First-principles data

According to DFT (r2SCAN), Al2CuNi (Fm-3m, no. 225) has an energy of formation of -0.47 eV/atom. At the DFT-PBEsol level, Zn4CdMgS6 (Cm, no. 8) shows an energy of formation of -0.88 eV/atom. According to DFT-PBEsol, Li4Rb3CsSi2O8 (P1, no. 1) has an energy of formation of -2.28 eV/atom. According to DFT (r2SCAN), Cs2AuH5 (I4mm) has an energy of formation of -0.22 eV/atom. According to DFT (LDA), Sn2VS4Se2 (C2/m, no. 12) (remark: doubtful: it includes the strain energy of another functional's geometry) has an energy of formation of -0.57 eV/atom. According to SevenNet-l3i5 (machine-learned potential), Ru2CsAs2 (I4/mmm, no. 139) has an energy of formation of -0.41 eV/atom. According to r²SCAN+rVV10, LaAgInGa (F-43m) has an energy of formation of -0.44 eV/atom. According to DFT (LDA), Ti2SbTe2 (R-3m) (remark: doubtful: it includes the strain energy of another functional's geometry) has an energy of formation of -0.58 eV/atom.